Q: What does DFT (PBEsol) give for ordered In₀.₄Al₀.₆P (space group R3m) ((0001) plane strained biaxially by -2%)?
A: The calculated smallest direct gap is 1.451 eV.